[LDA] MgZnCl4 (C2/m): electron band mass = 0.43 m0
[PBE+D3(BJ)] rhombohedral AlInO3 (R3c): electron band mass = 0.27 m0
[r2SCAN] rhombohedral Al6WO12 (R-3) (remark: doubtful): electron band mass = 6.71 m0
[PBE] orthorhombic SnWO5 (Pmc2_1): electron band mass = 0.38 m0
[PBEsol] tetragonal ordered Ba2Zr0.5Ti0.5SnO6 (I4/mmm): electron band mass = 0.31 m0
[LDA] monoclinic ordered In0.5Ga0.5S0.75Te0.25 (Cm): electron band mass = 0.12 m0
[r²SCAN+D3(BJ)] Janus SnSSe (P3m1), sheet, 1 layer: electron band mass = 0.34 m0
[LDA] hexagonal BN (P-6m2), free-standing 2D crystal, 1 monolayer: electron band mass = 0.92 m0
[PBE] rhombohedral GaScO3 (R32): electron band mass = 0.45 m0
[optB88-vdW] YInGa2Al2N6 (Cm): electron band mass = 0.20 m0
[r²SCAN+D3(BJ)-ATM] triclinic TaNb5O15 (P1) (remark: doubtful): electron band mass = 2.11 m0
[revPBE+D3] In2TeSe (R3m), sheet, 3 layers: electron band mass = 0.14 m0